Relaxed structures from a DFT study of interstitial H near the interface of amorphous La2O3 on amorphous SiO2

They can include metastable forms and reference structures, such as a clean host or a free molecule. Learned potentials proposed many of the starting structures, and made any amorphous part.

A periodic cell (HLa36O124Si35, charge -1), relaxed in r2SCAN:
196
Lattice="11 0 0 0 11 0 0 0 26.0342" pbc="T T T"
Si 1.353 3.903 0.055
La 4.856 10.449 0.11
O 5.688 8.096 0.261
O 0.928 8.201 0.351
La 1.294 0.883 0.5
O 7.371 10.841 0.577
O 9.936 0.43 0.832
La 8.699 3.006 0.791
O 2.707 3.344 0.829
O 0.097 3.305 0.881
La 10.308 6.436 0.921
O 2.96 10.464 1.117
La 2.803 7.022 1.397
O 6.098 3.258 1.514
O 8.766 4.968 2.197
O 5.338 10.548 2.439
O 9.484 8.229 2.539
La 7.223 8.965 2.462
O 0.912 6.104 2.58
La 6.428 5.333 2.743
O 8.58 2.052 2.847
O 1.256 0.97 2.938
O 4.069 5.688 2.913
La 10 0.062 3.328
La 2.652 3.786 3.346
La 6.328 1.523 3.423
O 2.76 8.293 3.383
La 3.078 10.629 3.521
O 6.361 7.472 3.999
O 4.038 2.166 4.053
La 0.162 7.557 4.209
La 9.511 3.888 4.319
O 7.879 10.231 4.32
O 6.916 4.085 4.51
O 0.911 3.636 4.89
O 0.355 9.832 4.852
La 4.013 7.121 4.954
O 10 1.62 5.088
O 3.535 4.876 5.578
O 9.978 5.837 5.63
O 6.35 1.478 5.722
La 1.145 1.465 5.841
O 1.805 7.321 6.033
O 2.956 10.707 6.033
La 7.434 8.549 6.069
La 5.335 3.516 6.177
La 8.402 1.072 6.646
La 1.41 5.109 6.754
O 5.239 8.189 6.847
La 1.283 9.358 7.056
O 8.733 3.278 7.46
O 10.677 0.231 7.649
O 7.299 10.248 7.589
O 1.47 2.795 7.73
O 9.043 8.033 7.715
La 4.84 10.526 7.725
La 8.839 5.687 7.806
O 6.254 5.07 8.04
O 5.015 2.061 8.232
O 10.927 5.268 8.612
O 2.8 9.67 8.663
O 2.905 5.441 8.83
La 4.811 6.865 9.034
La 10.552 2.757 9.166
La 9.392 9.902 9.176
La 3.179 2.997 9.345
La 6.95 3.069 9.286
O 8.536 1.354 9.595
O 5.205 9.2 9.815
O 8.652 4.473 10.197
La 1.166 6.093 10.449
O 0.113 8.471 10.525
H 10.728 0.644 10.7
O 1.172 3.654 10.699
O 2.806 1.226 10.85
La 2.804 9.844 10.893
O 6.18 6.619 11.116
O 3.216 7.294 11.143
O 8.511 9.881 11.395
O 4.293 3.831 11.471
O 6.638 2.423 11.611
La 6.381 8.923 11.694
La 8.811 1.228 11.991
La 8.088 5.364 12.16
Si 5.47 3.183 12.415
La 2.08 2.586 12.525
O 4.762 10.494 12.509
La 10.293 8.799 12.634
O 10.668 6.248 12.663
La 4.298 6.112 12.76
O 1.529 9.761 13.097
O 0.163 1.632 13.24
O 6.049 4.457 13.226
O 1.969 5.055 13.211
O 8.909 3.368 13.265
O 4.639 2.102 13.362
O 8.217 7.628 13.38
Si 4.697 0.502 13.738
Si 0.593 5.626 13.843
O 5.699 7.717 13.899
O 9.509 10.827 13.936
O 3.257 0.324 14.5
Si 10.598 0.851 14.536
Si 2.019 10.25 14.542
Si 7.149 7.77 14.598
O 6.023 0.353 14.685
O 10.772 4.531 14.741
Si 9.486 3.509 14.755
O 0.985 6.872 14.891
O 0.802 0.034 15.317
O 9.921 2.078 15.423
O 3.55 6.387 15.426
O 2.561 8.939 15.36
O 7.375 9.18 15.386
O 8.289 4.142 15.685
O 7.425 6.629 15.73
Si 2.255 7.404 15.728
Si 6.69 10.529 15.908
O 5.657 4.786 16.208
Si 7.256 5.17 16.373
Si 4.245 5.444 16.605
O 7.801 0.404 16.703
O 5.469 10.198 16.924
O 3.117 4.331 16.965
O 2.091 7.365 17.347
O 0.984 2.879 17.739
O 4.474 6.43 17.874
Si 8.287 1.163 18.034
O 7.619 5.187 17.973
O 9.897 1.324 18.156
O 7.581 2.613 18.167
Si 2.386 3.549 18.178
Si 3.319 7.445 18.415
Si 5.189 9.877 18.469
O 3.424 2.399 18.633
O 3.903 8.923 18.574
Si 10.764 2.551 18.762
O 9.778 3.838 18.908
Si 8.155 3.957 18.878
O 6.516 9.162 19.109
O 4.844 0.247 19.265
O 7.837 0.374 19.363
O 1.954 4.542 19.396
Si 3.773 1.324 19.785
O 2.828 6.948 19.846
Si 7.594 9.948 20.039
O 0.379 2.188 20.229
O 2.434 0.548 20.259
O 9.036 9.236 20.264
O 7.633 4.061 20.404
Si 2.491 5.54 20.548
O 4.405 2.18 21.011
Si 1.112 1.016 21.086
O 3.835 4.835 21.099
O 0.305 8.211 21.23
O 0.055 10.81 21.174
Si 10.249 9.429 21.347
O 6.828 10.193 21.431
O 1.472 5.938 21.755
Si 4.396 3.545 21.876
Si 7.457 3.817 21.986
Si 1.319 7.49 22.276
O 2.841 8.105 22.254
O 5.88 3.883 22.367
O 1.65 1.54 22.52
O 8.002 2.355 22.467
O 8.165 5.001 22.805
O 9.539 9.447 22.786
Si 6.285 10.116 22.918
O 4.733 9.701 23.087
O 3.502 3.33 23.208
Si 3.851 8.385 23.469
O 6.353 0.573 23.614
Si 2.455 2.181 23.781
O 4.879 7.198 23.822
O 0.809 7.778 23.777
O 7.151 9.039 23.752
Si 7.553 1.663 23.882
O 8.983 7.144 23.988
Si 8.736 8.719 23.96
Si 8.313 5.683 24.267
O 8.787 0.849 24.565
O 1.35 2.982 24.673
O 3.363 1.317 24.797
O 3.025 8.694 24.841
O 0.934 10.353 24.754
O 7.002 2.751 24.902
O 6.865 5.972 24.974
Si 1.316 8.841 24.972
O 9.217 4.909 25.303
Si 5.515 6.828 25.3
O 9.152 9.311 25.401
La 4.856 3.476 25.718
O 1.375 5.476 25.901
Si 8.809 10.843 25.893
O 4.553 5.76 26.027

A periodic cell (HLa36O124Si35, charge +1), relaxed in r2SCAN:
196
Lattice="11 0 0 0 11 0 0 0 26.0342" pbc="T T T"
O 4.541 5.775 0.039
Si 1.337 3.889 0.085
La 4.898 10.445 0.052
O 5.724 8.091 0.289
O 0.892 8.199 0.354
La 1.32 0.848 0.467
O 7.389 10.835 0.582
O 9.947 0.452 0.812
La 8.691 2.979 0.771
O 2.705 3.348 0.847
O 0.087 3.289 0.926
La 10.297 6.437 0.909
O 3.008 10.416 1.08
La 2.773 7.052 1.379
O 6.005 3.26 1.573
O 8.739 4.98 2.176
O 5.371 10.566 2.446
La 7.233 8.999 2.479
O 0.847 6.085 2.617
O 9.533 8.36 2.651
La 6.415 5.33 2.789
O 1.239 0.854 2.92
O 8.545 2.015 2.859
O 4.077 5.793 2.938
La 10.022 0.018 3.268
La 2.732 3.883 3.301
La 6.295 1.569 3.434
O 2.6 8.286 3.399
La 3.139 10.584 3.452
O 6.378 7.499 4.03
O 3.88 2.151 4.194
La 9.655 3.924 4.172
La 0.211 7.582 4.254
O 7.902 10.264 4.398
O 6.859 3.986 4.521
O 1.008 3.671 4.829
O 10.134 1.68 5.008
La 3.985 7.229 4.988
O 0.317 9.899 5.05
La 1.277 1.516 5.633
O 3.594 4.986 5.602
O 9.984 5.774 5.619
O 6.222 1.368 5.788
O 3.193 10.322 5.902
La 7.448 8.446 6.069
La 5.28 3.478 6.216
O 1.791 7.389 6.214
La 8.419 0.968 6.375
La 1.49 5.064 6.791
O 5.312 8.081 6.885
La 1.371 9.528 7.063
O 1.513 2.679 7.618
O 8.719 3.025 7.59
O 7.395 10.257 7.611
La 4.923 10.549 7.591
O 10.528 0.302 7.796
La 8.861 5.563 7.795
O 8.904 7.884 7.827
O 6.32 4.942 7.988
O 5.061 2 8.314
O 10.961 5.039 8.627
O 2.739 10.817 8.654
O 2.933 5.241 8.808
La 4.82 6.611 8.946
La 10.532 2.571 9.068
La 9.306 9.823 9.121
La 7 2.986 9.268
La 3.047 2.28 9.362
O 4.9 9.081 9.723
O 8.734 1.303 10.123
O 8.564 4.584 10.11
O 0.27 8.883 10.411
La 1.308 5.652 10.452
O 1.224 3.321 10.74
La 2.614 9.676 10.686
O 6.091 6.479 11.041
O 3.116 7.173 11.079
O 2.822 0.963 11.307
O 8.467 9.689 11.362
La 6.312 8.754 11.498
O 6.592 2.693 11.615
O 4.093 3.792 11.609
La 8.008 5.288 12.102
La 8.146 0.911 12.224
O 5.803 10.924 12.427
Si 5.382 3.305 12.476
O 10.657 6.225 12.607
La 10.31 8.691 12.552
La 2.22 2.531 12.71
H 10.284 2.453 12.817
La 4.191 6.157 12.79
O 10.908 1.659 12.879
O 1.585 9.569 12.974
O 8.987 3.262 13.208
O 1.905 5.005 13.199
O 5.942 4.581 13.284
O 8.165 7.566 13.295
O 4.737 2.158 13.49
Si 5.077 0.565 13.7
Si 0.552 5.635 13.828
O 5.649 7.815 13.776
O 9.699 10.672 13.95
O 3.651 10.915 14.11
Si 2.208 10.189 14.303
Si 10.673 0.856 14.357
Si 7.1 7.773 14.506
Si 9.456 3.507 14.739
O 10.707 4.559 14.729
O 1.187 0.406 14.816
O 6.208 0.539 14.875
O 0.961 6.881 14.856
O 10.03 2.055 15.279
O 7.362 9.178 15.301
O 3.511 6.423 15.416
O 2.454 8.986 15.369
O 8.204 4.088 15.592
O 7.325 6.596 15.624
Si 2.207 7.432 15.733
Si 6.76 10.498 15.991
O 5.595 4.766 16.193
Si 7.192 5.149 16.316
Si 4.194 5.449 16.596
O 7.906 0.246 16.852
O 3.057 4.339 16.928
O 5.479 10.149 16.914
O 2.061 7.396 17.346
O 0.969 2.871 17.747
O 7.612 5.149 17.897
O 4.432 6.426 17.864
Si 8.315 1.124 18.138
O 9.922 1.315 18.202
O 7.596 2.577 18.156
Si 2.368 3.555 18.173
Si 3.294 7.455 18.421
Si 5.187 9.877 18.473
O 3.423 2.42 18.621
O 3.904 8.922 18.579
Si 10.766 2.565 18.798
O 9.764 3.844 18.899
Si 8.14 3.945 18.855
O 6.538 9.194 19.092
O 4.831 0.26 19.238
O 1.937 4.558 19.378
O 7.851 0.413 19.503
Si 3.762 1.337 19.775
O 2.801 6.957 19.847
Si 7.592 9.94 20.078
O 2.419 0.568 20.25
O 0.379 2.221 20.266
O 9.038 9.231 20.279
O 7.611 4.071 20.381
Si 2.472 5.542 20.543
O 4.392 2.184 21.008
Si 1.106 1.026 21.101
O 3.816 4.836 21.088
O 0.328 8.231 21.233
O 0.04 10.827 21.194
Si 10.254 9.431 21.358
O 6.779 10.097 21.455
O 1.455 5.931 21.752
Si 4.382 3.552 21.869
Si 7.441 3.831 21.97
Si 1.32 7.482 22.276
O 2.854 8.075 22.281
O 5.866 3.892 22.363
O 1.653 1.537 22.538
O 7.984 2.371 22.469
O 8.146 5.009 22.807
O 9.535 9.415 22.796
Si 6.275 10.087 22.951
O 3.494 3.344 23.212
O 4.724 9.685 23.185
Si 3.852 8.342 23.505
O 6.351 0.564 23.607
Si 2.453 2.194 23.787
O 0.796 7.755 23.779
O 7.155 9.04 23.808
Si 7.544 1.662 23.874
O 4.902 7.173 23.853
Si 8.74 8.704 23.983
O 8.968 7.126 24.058
Si 8.302 5.655 24.283
O 8.784 0.852 24.557
O 1.345 2.978 24.7
O 0.96 10.333 24.745
O 3.368 1.336 24.809
O 6.988 2.724 24.927
O 3.012 8.62 24.878
O 6.857 5.914 25.02
Si 1.307 8.813 24.967
O 9.22 4.869 25.306
Si 5.529 6.815 25.337
O 9.181 9.312 25.414
La 4.848 3.5 25.693
O 1.348 5.469 25.949
Si 8.821 10.844 25.879

A periodic cell (HLa36O124Si35, charge +1), relaxed in r2SCAN:
196
Lattice="11 0 0 0 11 0 0 0 26.0342" pbc="T T T"
O 4.538 5.782 0.035
Si 1.332 3.898 0.089
La 4.895 10.452 0.054
O 5.727 8.097 0.288
O 0.893 8.207 0.359
La 1.316 0.858 0.47
O 7.386 10.844 0.584
O 9.945 0.458 0.815
La 8.686 2.987 0.77
O 0.083 3.296 0.929
O 2.702 3.362 0.853
La 10.291 6.449 0.905
O 3.006 10.429 1.081
La 2.768 7.045 1.381
O 6.005 3.262 1.582
O 8.733 4.992 2.171
O 5.37 10.566 2.447
La 7.228 9.001 2.475
O 0.833 6.085 2.618
O 9.53 8.375 2.655
La 6.42 5.327 2.807
O 1.237 0.865 2.925
O 8.551 2.024 2.857
O 4.079 5.793 2.94
La 10.017 0.025 3.272
La 2.749 3.872 3.308
La 6.301 1.562 3.445
O 2.597 8.285 3.396
La 3.135 10.589 3.452
O 6.38 7.502 4.032
O 3.896 2.139 4.184
La 9.678 3.929 4.154
La 0.212 7.589 4.252
O 7.894 10.281 4.393
O 6.872 3.981 4.539
O 1.018 3.663 4.828
O 10.125 1.689 5.018
La 3.985 7.233 4.987
O 0.325 9.909 5.049
La 1.267 1.511 5.645
O 3.606 4.983 5.605
O 9.995 5.765 5.615
O 6.21 1.359 5.804
O 3.204 10.308 5.896
La 7.448 8.457 6.065
La 5.294 3.484 6.233
O 1.793 7.389 6.205
La 8.413 0.984 6.392
La 1.49 5.065 6.785
O 5.315 8.082 6.888
La 1.382 9.526 7.059
O 1.518 2.684 7.62
O 8.708 3.029 7.618
O 7.403 10.256 7.614
La 4.928 10.563 7.585
O 10.534 0.304 7.794
La 8.858 5.559 7.786
O 8.914 7.883 7.81
O 6.317 4.946 8.004
O 5.08 2.007 8.332
O 10.953 5.042 8.618
O 2.741 10.822 8.639
O 2.92 5.277 8.798
La 4.815 6.625 8.941
La 10.543 2.57 9.075
La 9.315 9.813 9.113
La 7.003 2.996 9.308
La 3.058 2.295 9.369
O 4.897 9.096 9.723
O 8.737 1.302 10.116
O 8.563 4.615 10.135
La 1.295 5.678 10.44
O 0.271 8.864 10.415
O 1.233 3.353 10.71
La 2.605 9.687 10.681
O 6.095 6.504 11.04
O 3.117 7.18 11.075
O 2.801 0.964 11.287
O 8.47 9.688 11.354
La 6.294 8.786 11.499
O 4.117 3.789 11.579
O 6.641 2.709 11.674
La 7.961 5.362 12.091
La 8.201 0.88 12.22
O 5.831 10.951 12.431
Si 5.383 3.31 12.482
O 10.641 6.222 12.65
La 10.324 8.699 12.569
La 2.138 2.521 12.694
La 4.175 6.159 12.79
O 10.868 1.712 12.871
H 9.915 2.818 12.883
O 1.601 9.558 12.978
O 9.088 3.353 13.238
O 1.905 5.016 13.207
O 5.93 4.597 13.29
O 8.158 7.599 13.296
O 4.719 2.171 13.489
Si 5.086 0.587 13.698
O 5.642 7.819 13.775
Si 0.569 5.656 13.854
O 9.721 10.676 13.944
O 3.673 10.902 14.091
Si 10.697 0.893 14.285
Si 2.218 10.205 14.299
Si 7.09 7.797 14.507
O 1.207 0.432 14.792
Si 9.526 3.538 14.834
O 10.762 4.587 14.813
O 6.21 0.569 14.883
O 0.98 6.915 14.859
O 10.034 2.055 15.289
O 7.347 9.199 15.302
O 3.521 6.444 15.424
O 2.465 9.016 15.385
O 8.212 4.112 15.574
O 7.332 6.615 15.621
Si 2.224 7.463 15.743
Si 6.754 10.522 15.995
O 5.603 4.782 16.2
Si 7.196 5.172 16.318
Si 4.2 5.466 16.602
O 7.905 0.257 16.861
O 3.065 4.355 16.933
O 5.473 10.172 16.917
O 2.072 7.414 17.354
O 0.975 2.883 17.75
O 7.631 5.163 17.892
O 4.441 6.44 17.872
Si 8.32 1.137 18.142
O 7.607 2.594 18.148
O 9.927 1.327 18.21
Si 2.374 3.57 18.176
Si 3.303 7.469 18.43
Si 5.191 9.896 18.477
O 3.428 2.436 18.628
O 3.913 8.935 18.593
Si 10.774 2.575 18.803
O 9.774 3.857 18.899
Si 8.15 3.958 18.856
O 6.547 9.216 19.088
O 4.836 0.277 19.245
O 1.938 4.572 19.38
O 7.853 0.436 19.512
Si 3.765 1.351 19.781
O 2.807 6.969 19.855
Si 7.596 9.96 20.081
O 2.422 0.58 20.253
O 0.384 2.235 20.272
O 9.041 9.25 20.281
O 7.616 4.08 20.379
Si 2.472 5.554 20.548
O 4.393 2.196 21.017
Si 1.111 1.038 21.107
O 3.813 4.846 21.095
O 0.327 8.243 21.237
O 0.044 10.84 21.201
Si 10.255 9.446 21.362
O 6.778 10.11 21.456
O 1.452 5.943 21.754
Si 4.383 3.564 21.875
Si 7.443 3.84 21.97
Si 1.318 7.493 22.28
O 2.851 8.087 22.284
O 5.869 3.908 22.36
O 1.659 1.549 22.542
O 7.983 2.38 22.469
O 8.151 5.018 22.804
O 9.535 9.427 22.799
Si 6.273 10.098 22.952
O 3.5 3.355 23.222
O 4.723 9.696 23.185
Si 3.851 8.353 23.506
O 6.349 0.574 23.608
Si 2.457 2.205 23.794
O 0.794 7.765 23.783
O 7.154 9.05 23.808
Si 7.542 1.672 23.874
O 4.902 7.184 23.852
Si 8.738 8.713 23.984
O 8.967 7.136 24.056
Si 8.302 5.663 24.281
O 8.781 0.861 24.56
O 1.345 2.987 24.705
O 0.959 10.342 24.749
O 3.369 1.346 24.817
O 6.986 2.736 24.925
O 3.012 8.63 24.881
O 6.855 5.921 25.015
Si 1.308 8.822 24.971
O 9.219 4.878 25.305
Si 5.529 6.822 25.335
O 9.177 9.319 25.416
La 4.848 3.506 25.703
O 1.34 5.478 25.949
Si 8.818 10.852 25.881

A periodic cell (HLa36O124Si35, net moment 1 μB), relaxed in r2SCAN:
196
Lattice="11 0 0 0 11 0 0 0 26.0342" pbc="T T T"
O 4.555 5.764 0.029
Si 1.34 3.885 0.057
La 4.862 10.451 0.061
O 5.702 8.098 0.271
O 0.907 8.189 0.341
La 1.294 0.857 0.473
O 7.371 10.825 0.572
O 9.932 0.429 0.824
La 8.689 2.982 0.795
O 2.705 3.336 0.822
O 0.093 3.281 0.896
La 10.297 6.429 0.921
O 2.971 10.433 1.087
La 2.781 7.038 1.383
O 6.054 3.251 1.53
O 8.745 4.959 2.206
O 5.341 10.571 2.427
La 7.207 8.99 2.455
O 0.886 6.1 2.589
O 9.481 8.296 2.589
La 6.399 5.321 2.751
O 1.238 0.903 2.932
O 8.534 2.021 2.868
O 4.049 5.72 2.922
La 10 0.02 3.297
La 2.637 3.835 3.308
La 6.274 1.557 3.422
O 2.677 8.291 3.393
La 3.101 10.608 3.475
O 6.336 7.479 3.991
O 3.963 2.189 4.088
La 0.159 7.563 4.234
La 9.526 3.886 4.284
O 7.857 10.256 4.37
O 6.856 4.019 4.512
O 0.917 3.652 4.868
O 0.277 9.833 4.947
O 10.059 1.618 5.047
La 3.969 7.146 4.96
O 3.516 4.917 5.581
O 9.949 5.815 5.62
La 1.204 1.483 5.743
O 6.204 1.4 5.79
La 7.388 8.468 6.038
O 2.991 10.639 5.961
O 1.777 7.349 6.116
La 5.253 3.495 6.186
La 8.353 0.977 6.443
La 1.407 5.096 6.767
O 5.217 8.16 6.848
La 1.301 9.432 7.082
O 8.682 3.151 7.424
O 7.327 10.22 7.554
La 4.842 10.565 7.642
O 10.622 0.272 7.74
O 1.539 2.751 7.688
La 8.798 5.609 7.795
O 8.893 7.93 7.767
O 6.227 5.007 8.014
O 4.912 2.05 8.305
O 10.91 5.208 8.6
O 2.785 10.015 8.679
O 2.885 5.377 8.882
La 10.469 2.607 8.957
La 4.839 6.803 9.031
La 9.257 9.825 9.095
La 6.945 2.975 9.22
La 3.112 2.926 9.422
O 8.57 1.248 9.655
O 5.187 9.158 9.803
O 8.551 4.49 10.101
La 1.132 6.205 10.389
O 0.171 8.489 10.473
O 1.026 3.668 10.858
La 2.897 9.836 10.894
O 2.691 1.259 11.022
O 6.155 6.604 11.096
O 3.19 7.299 11.119
H 0.2 3.401 11.319
O 8.589 9.84 11.361
O 6.646 2.502 11.569
O 4.229 3.801 11.553
La 6.433 8.904 11.665
La 8.769 1.272 12.006
La 8.074 5.335 12.097
Si 5.487 3.21 12.426
O 4.85 10.513 12.462
O 10.74 6.231 12.616
La 10.31 8.771 12.634
La 2.245 2.531 12.792
La 4.286 6.132 12.765
O 1.557 9.732 13.067
O 0.215 1.609 13.17
O 6.05 4.495 13.222
O 8.913 3.39 13.252
O 2.007 4.998 13.278
O 8.237 7.594 13.348
O 4.752 2.086 13.402
Si 4.781 0.472 13.728
Si 0.622 5.617 13.84
O 5.725 7.734 13.863
O 9.574 10.793 13.895
O 3.295 0.319 14.42
Si 10.644 0.841 14.481
Si 2.057 10.232 14.504
Si 7.173 7.741 14.576
O 6.066 0.287 14.699
Si 9.488 3.511 14.747
O 10.76 4.552 14.735
O 1.01 6.886 14.86
O 0.864 0.054 15.273
O 2.606 8.937 15.335
O 9.957 2.066 15.357
O 3.57 6.383 15.42
O 7.429 9.134 15.387
O 8.285 4.093 15.692
O 7.429 6.579 15.688
Si 2.278 7.406 15.716
Si 6.731 10.47 15.928
O 5.654 4.76 16.206
Si 7.256 5.136 16.367
Si 4.246 5.427 16.605
O 7.824 0.368 16.715
O 3.11 4.315 16.945
O 5.498 10.135 16.925
O 2.099 7.372 17.33
O 0.982 2.868 17.725
O 4.467 6.408 17.877
Si 8.295 1.142 18.046
O 7.617 5.164 17.965
O 9.905 1.314 18.143
O 7.582 2.589 18.175
Si 2.385 3.533 18.167
Si 3.317 7.433 18.414
Si 5.199 9.853 18.477
O 3.423 2.384 18.619
O 3.908 8.907 18.582
Si 10.767 2.541 18.757
O 9.778 3.823 18.908
Si 8.155 3.939 18.88
O 6.521 9.143 19.129
O 4.85 0.238 19.244
O 7.853 0.354 19.376
O 1.955 4.526 19.384
Si 3.777 1.311 19.775
O 2.809 6.935 19.837
Si 7.601 9.931 20.052
O 0.386 2.173 20.219
O 2.442 0.534 20.257
O 9.038 9.213 20.278
O 7.633 4.052 20.408
Si 2.487 5.523 20.538
O 4.407 2.17 21.001
Si 1.115 1 21.079
O 3.834 4.825 21.088
O 0.321 8.198 21.224
O 0.057 10.796 21.175
Si 10.259 9.41 21.35
O 6.829 10.187 21.442
O 1.47 5.914 21.749
Si 4.392 3.535 21.866
Si 7.45 3.807 21.989
Si 1.326 7.466 22.267
O 2.853 8.071 22.258
O 5.872 3.874 22.373
O 1.646 1.528 22.516
O 7.987 2.342 22.474
O 8.156 4.984 22.822
O 9.556 9.415 22.795
Si 6.289 10.094 22.926
O 4.738 9.675 23.113
O 3.496 3.323 23.201
Si 3.855 8.353 23.475
O 6.348 0.549 23.633
Si 2.448 2.175 23.772
O 4.887 7.173 23.841
O 0.811 7.752 23.769
O 7.161 9.018 23.755
Si 7.546 1.647 23.886
O 8.985 7.119 24.024
Si 8.744 8.696 23.966
Si 8.309 5.659 24.285
O 8.787 0.837 24.562
O 1.342 2.97 24.674
O 0.937 10.333 24.743
O 3.357 1.313 24.793
O 3.02 8.662 24.846
O 6.996 2.725 24.921
O 6.864 5.944 25.005
Si 1.311 8.818 24.958
O 9.213 4.881 25.323
Si 5.522 6.819 25.322
O 9.158 9.297 25.406
La 4.848 3.485 25.693
O 1.355 5.463 25.919
Si 8.809 10.829 25.884

A periodic cell (HLa36O124Si35, charge -1), relaxed in r2SCAN:
196
Lattice="11 0 0 0 11 0 0 0 26.0342" pbc="T T T"
Si 1.35 3.882 0.067
La 4.882 10.432 0.089
O 5.697 8.078 0.263
O 0.937 8.183 0.344
La 1.317 0.856 0.479
O 7.387 10.826 0.567
O 9.952 0.417 0.818
La 8.696 2.978 0.779
O 2.715 3.334 0.83
O 0.1 3.282 0.902
La 10.312 6.431 0.917
O 2.993 10.44 1.1
La 2.803 7.003 1.395
O 6.104 3.253 1.525
O 8.773 4.966 2.186
O 5.37 10.536 2.441
La 7.246 8.964 2.462
O 0.897 6.074 2.591
O 9.515 8.259 2.567
O 8.599 2.034 2.846
La 6.459 5.295 2.801
O 1.276 0.927 2.913
O 4.095 5.693 2.913
La 10.048 0.036 3.307
La 2.707 3.779 3.347
O 2.727 8.27 3.392
La 6.35 1.504 3.451
La 3.106 10.619 3.508
O 4.06 2.143 4.042
O 6.398 7.466 4.013
La 9.628 3.895 4.235
La 0.207 7.554 4.23
O 7.896 10.266 4.33
O 6.972 4.026 4.556
O 0.992 3.62 4.911
O 0.347 9.82 4.901
O 10.085 1.635 5.049
La 4.025 7.125 4.957
O 3.595 4.881 5.589
O 10.011 5.791 5.619
O 6.301 1.408 5.783
La 1.188 1.475 5.885
O 2.992 10.694 5.979
O 1.836 7.325 6.09
La 7.43 8.547 6.069
La 5.359 3.491 6.234
La 8.458 1.035 6.531
La 1.464 5.092 6.8
O 5.263 8.196 6.821
La 1.337 9.395 7.084
O 8.736 3.136 7.564
O 7.388 10.29 7.626
O 10.628 0.145 7.672
La 4.884 10.573 7.691
O 1.462 2.782 7.788
La 8.826 5.623 7.787
O 8.918 7.946 7.771
O 6.306 4.983 8.04
O 5.014 2.05 8.308
O 10.943 5.284 8.624
O 2.814 9.993 8.665
O 2.948 5.388 8.841
La 4.866 6.83 9.039
La 9.338 9.823 9.165
La 10.532 2.878 9.29
La 7.014 2.995 9.311
La 3.149 2.914 9.452
O 5.25 9.161 9.744
O 8.822 1.347 9.988
O 8.63 4.498 10.132
La 1.25 6.137 10.46
O 0.219 8.65 10.495
O 1.14 3.726 10.78
La 2.802 9.86 10.902
O 2.577 1.252 10.992
O 6.174 6.596 11.09
O 3.281 7.336 11.054
O 8.524 9.787 11.391
O 6.449 2.334 11.564
O 4.152 3.801 11.556
La 6.376 8.869 11.674
La 8.473 1.123 12.243
La 8.122 5.358 12.195
Si 5.367 3.152 12.437
O 4.804 10.546 12.405
O 10.732 6.301 12.588
La 1.91 2.677 12.664
La 4.327 6.124 12.75
La 10.299 8.787 12.661
O 10.993 1.369 12.888
O 2.078 5.254 13.034
O 8.818 3.282 13.098
O 1.578 9.668 13.095
O 6.028 4.422 13.18
O 4.598 2.073 13.444
O 8.206 7.653 13.369
Si 4.734 0.455 13.712
Si 0.657 5.604 13.734
O 5.704 7.729 13.9
O 9.491 10.701 14.044
O 0.139 4.17 14.334
H 9.198 5.235 14.3
Si 10.572 0.856 14.394
O 3.379 0.131 14.546
Si 2.034 10.206 14.533
O 6.131 0.253 14.568
Si 9.458 3.698 14.559
Si 7.157 7.719 14.61
O 0.92 6.726 14.944
O 0.881 0.186 15.161
O 9.935 2.15 15.154
O 3.518 6.367 15.416
O 2.388 8.884 15.432
O 7.374 9.081 15.488
O 7.413 6.493 15.65
O 8.219 3.888 15.743
Si 2.183 7.324 15.756
Si 6.722 10.489 15.885
O 5.619 4.716 16.161
Si 7.243 5.034 16.319
Si 4.235 5.409 16.579
O 7.807 0.403 16.666
O 3.099 4.307 16.948
O 5.462 10.253 16.885
O 2.067 7.264 17.379
O 0.964 2.897 17.733
O 4.487 6.392 17.846
O 7.57 5.131 17.935
Si 8.28 1.144 18.01
O 9.888 1.338 18.089
O 7.532 2.559 18.234
Si 2.375 3.541 18.171
Si 3.335 7.405 18.395
Si 5.176 9.87 18.418
O 3.898 8.899 18.483
O 3.399 2.379 18.63
Si 10.739 2.553 18.738
O 9.742 3.825 18.909
Si 8.116 3.933 18.87
O 6.499 9.142 19.058
O 4.816 0.215 19.252
O 7.881 0.308 19.328
O 1.969 4.544 19.392
Si 3.754 1.3 19.776
O 2.896 6.939 19.856
Si 7.591 9.895 20.001
O 0.352 2.168 20.204
O 2.414 0.531 20.26
O 9.026 9.171 20.257
O 7.608 4.08 20.405
Si 2.524 5.531 20.541
O 4.396 2.149 21.005
Si 1.085 1.004 21.072
O 3.857 4.81 21.094
O 0.321 8.197 21.218
O 0.028 10.793 21.157
Si 10.244 9.398 21.328
O 6.82 10.139 21.396
O 1.501 5.93 21.744
Si 4.395 3.512 21.871
Si 7.451 3.812 21.981
O 2.852 8.105 22.25
Si 1.335 7.479 22.264
O 5.877 3.836 22.384
O 1.617 1.535 22.511
O 8.025 2.359 22.464
O 8.145 4.998 22.812
O 9.546 9.409 22.775
Si 6.296 10.096 22.891
O 4.743 9.695 23.092
O 3.486 3.313 23.197
Si 3.864 8.374 23.462
O 6.376 0.56 23.571
O 7.16 9.031 23.745
Si 2.439 2.167 23.769
O 4.901 7.193 23.813
O 0.821 7.754 23.768
Si 7.566 1.65 23.865
O 8.977 7.123 24.017
Si 8.74 8.699 23.955
Si 8.305 5.661 24.278
O 8.8 0.837 24.554
O 1.344 2.964 24.683
O 0.945 10.328 24.744
O 3.353 1.3 24.781
O 3.037 8.67 24.838
O 7.001 2.715 24.904
O 6.857 5.936 24.994
Si 1.328 8.816 24.961
O 9.216 4.883 25.308
Si 5.513 6.812 25.299
O 9.165 9.297 25.392
La 4.864 3.473 25.715
O 1.363 5.457 25.915
Si 8.825 10.829 25.879
O 4.525 5.754 26.004
